DFT results

When Th$_{4}$Ge$_{3}$ (space group Pm$\bar{3}$m) is calculated with r²SCAN, the magnetic moment is 0.0 μ_B/atom.
We ran r²SCAN+rVV10 on ScCo$_{2}$Si$_{2}$ (space group I4/mmm) and found that its magnetic moment is 0.0 μ_B/atom.
When half-Heusler ZrIrAs (space group F$\bar{4}$3m) is calculated with r²SCAN, the magnetic moment is 0.0 μ_B/atom.
We ran r²SCAN+rVV10 on KAuMoO4 (space group Cmcm) and found that its magnetic moment is 0.0 μ_B/atom.
We ran r²SCAN on germanium diphosphide (space group Pbam) and found that its magnetic moment is 0.0 μ_B/atom.
When LiS4Cl (space group C2) is calculated with r²SCAN+rVV10, the magnetic moment is 0.0 μ_B/atom.
We ran r²SCAN on LiInTeCl$_{2}$ (space group Pmn2$_{1}$) and found that its magnetic moment is 0.0 μ_B/atom.
When K$_{2}$TiH$_{6}$ (space group P$\bar{6}$2m) is calculated with r²SCAN, the magnetic moment is 0.0 μ_B/atom.
We ran GGA-PBEsol on LiCaLaN$_{2}$ (space group P3m1) and found that its magnetic moment is 0.0 μ_B/atom.
We ran r²SCAN on Ti3N2H (space group Immm) and found that its magnetic moment is 0.0 μ_B/atom.
We ran r²SCAN on TlNi2S3 (space group P-3m1) and found that its magnetic moment is 0.0 μ_B/atom.
We ran r²SCAN+rVV10 on Ca$_{2}$SnSbI$_{5}$ (space group P3m1) and found that its magnetic moment is 0.0 μ_B/atom.